ωB97M-V//r²SCAN+rVV10 gives the reaction O-H* + SiMe3(NMe2) → O-SiMe3* + HNMe2 (first ligand exchange) on hydroxyl-terminated α-Al₂O₃(0001), 15.3 bridging OH per nm² (periodic surface cell, 1.37 nm²) (remark: r2SCAN+rVV10 missed its lab check on barriers; a higher saddle may lie on the way; a lower path may exist; includes a rearrangement after desorption; no saddle was found; the by-product is still bonded) an overall activation energy, largest rise from any state to a later one, with desorption included of 1.99 eV.
RPBE ΔSCF on r²SCAN+rVV10 geometries predicts that an O atom (in ClMoO2; bonded to Mo, and to Ti of the surface; one of 2 alike) of the adsorbed product of the step MoO2Cl2 → MoO2Cl* + Cl* on bare TiN (100) substrate (0.86 nm⁻² coverage) (remark: not checked against measurements; the product may have lower forms) has an O 1s binding energy plus the adsorbate-free surface's work function minus the 1s binding energy of O bonded to Mo in gaseous MoO₂Cl₂ of -5.59 eV.
r²SCAN+rVV10//rev-vdW-DF2 predicts that SiI₄ adsorbed on the Ni/Si-terminated NiSi(111) surface (remark: the same calculation in rev-vdW-DF2 missed its lab check; some starts fell apart, so it may be short-lived) has an adsorption energy (negative values indicate binding) of -0.85 eV and a formation energy relative to HI(g), SiH₄(g) and H₂(g) of -3.61 eV.
HSE06 ΔSCF on r²SCAN+rVV10 geometries predicts that a C atom (bonded to H, O and C, and to O of the surface) of intact adsorbed MeCHO on OH-terminated m-HfO₂(1̄11) (terminal OH: 2.3 nm⁻², bridging OH: 2.3 nm⁻²) (0.76 nm⁻² coverage) (remark: not checked against measurements; a bond of the surface opens) has a core-level C 1s binding-energy shift (relative to C bonded to H, O and C in gaseous MeCHO) of -1.65 eV.
r2SCAN gives the (40-41) twin boundary in WC-type TaN (remark: not checked against measurements; a lower structure may exist) a work of separation relative to the crystal's relaxed free surfaces of 3.46 J/m2.
HSE06 on r²SCAN geometries gives a Zn atom (bonded to 4 O; 3.94 Å from the defect) at an O vacancy (charge +2; the missing O was bonded to 1 Ga and 2 Zn; nearest metals Zn at 2.2 Å, Ga at 2.5 Å, Zn at 2.8 Å, Ga at 3.1 Å and Ga at 3.5 Å) in InGaZnO₄ (amorphous) (remark: such values missed their lab check; a learned potential made the glass) a ⁶⁷Zn NQCC (C_Q) of 32.2 MHz.
r2SCAN predicts that Mo3 Si1 (Pm3̄n, cubic) (remark: not checked against measurements) has an E_f(Schottky) per formula unit, defects at infinite separation of 9.11 eV, an exchange antisite (AB + BA) formation energy, defects far apart of 3.85 eV and a Mo Frenkel defect formation energy per pair, non-interacting limit of 9.91 eV.
rev-vdW-DF2 predicts that the band of the wag of SiH2 bonded to Cl and Si (one mode per cell) at the reacting site after the step SiH2Cl2(g) → SiH2Cl* + Cl* (at an adatom and the nearest rest atom (bare Si and bare Si)) on clean Si(111)-2×2 with adatoms (1.5 nm² cell) (remark: the product may have lower forms) has a harmonic frequency ω of 764 1/cm.
PW6B95-D3(BJ)//ωB97X-D3(BJ) predicts that an intermediate in the gas-phase ligand metathesis MoI₄ + AlCl₃ → MoClI₃ + AlCl₂I (triplet electronic state, with both the bonds the reaction breaks and those it forms) (remark: not checked against measurements) has a 298 K enthalpy referenced to the isolated reactants of -75.0 kJ/mol.
DD-r²SCAN predicts that a H–vacancy defect pair (Hᵢ–v(Zn)) in O1 Zn1 (ground-state structure at each charge state q) (remark: not checked against measurements) has a defect relaxation volume in charge state +1 at EF = E_VBM of 5.8 Å^3, a defect relaxation volume in charge state +1 at EF = E_CBM of 8.2 Å^3, a dE_f/dε_∥ ((001) biaxial strain, tension positive, charge state +1, EF = E_VBM) of -96 meV/%, a strain derivative of the defect formation energy for uniaxial stress along [100] (tensile strain positive), charge state +1, EF at the VBM, minimum over defect orientations of -27 meV/% and a formation energy change per unit tensile strain under [100] uniaxial stress, highest value over orientations, q = +1, EF at the valence band maximum of -24 meV/%.
LAK on r²SCAN geometries gives an In atom (bonded to 6 O; to 5 O without the defect; 2.64 Å from the defect) at an O vacancy holding one H (charge +1; as H on metal; the missing O was bonded to 3 In and 1 Ga; nearest metals In at 1.9 Å, In at 2.5 Å, In at 2.6 Å, Ga at 2.7 Å and Zn at 3.0 Å) in amorphous In-Ga-Zn-O (In:Ga:Zn = 1:2:1) (remark: such values missed their lab check, which had only other elements; a learned potential made the glass; includes a lasting rearrangement of the glass; the sign means little, as η is near 1) a ¹¹⁵In quadrupole coupling C_Q (eQV_zz/h) of -189 MHz.
r²SCAN+rVV10 predicts that w-GaN:B with B at 8.33% of cation sites (film orientation (0001), biaxial strain -1%, one Ga₄₄B₄N₄₈ SQS, switching path: uniform, via layered hexagonal) (remark: this method missed its lab check; real films switch at far lower fields) has an ideal coercive field from the steepest point of the switching energy profile, forward of 41.6 MV/cm and an Ec,int from the path's maximum slope, backward direction of 42.4 MV/cm.
harmonic transition-state theory on optB88-vdW//rev-vdW-DF2 predicts that the reaction CHCCHC* → CCHCC* + H* on Ir(211) (remark: the same calculation in rev-vdW-DF2 missed its lab check on barriers) has a log10 kf(200 °C) in s⁻¹ of 2.6, a log10 kf(300 °C) in s⁻¹ of 4.5, a log10 kf(400 °C) in s⁻¹ of 5.8 and a common logarithm of the rate constant of the back reaction in s⁻¹ per site, at 300 °C and unit coverages of 4.9.
LAK with a full core hole on r²SCAN geometries gives the mean spectrum of 32 random O atoms in amorphous In-Ga-Zn-O (In:Ga:Zn = 1:1:2) (without defects, with a broadening of 1 eV, energy calibration based on the measured peak position of ZnO) (remark: such values missed their lab check; a learned potential made the glass) a leading-edge position of the O K-edge XAS at σ_abs = 0.25 Mb of 531.96 eV, an E_centroid (O K-edge XAS, 528–548 eV) of 538.51 eV and a position of the only O K-edge absorption peak of 534.5 eV.
ωB97X-D3(BJ) predicts that gaseous SiHF2⁺ (singlet, cation of: difluorosilyl radical) has an interatomic distance d(Si-H) of 1.457 Å, a r(Si-F) (center to ligand) of 1.530 Å, a F–Si–F valence angle of 118 deg and a F–Si–H angle of 121 deg.
ωB97M-V/C-PCM//B3LYP-D4 gives the cleavage of the Si–N bond of Si(NH₂)₂-NH in cyclic Si(NH₂)₂NH(SiH₂NH), a cluster model for silicon nitride, by aqueous OH⁻ (3 extra explicit H2O, [etchant] = 1 M, associative pathway) (remark: this method missed its lab check; the change with temperature is unreliable; ωB97M-V's Si-N barriers are far below those from measured etch rates) a log10 of the Eyring rate constant per bond (s⁻¹) at 80 °C and 1 M etchant of 3.4.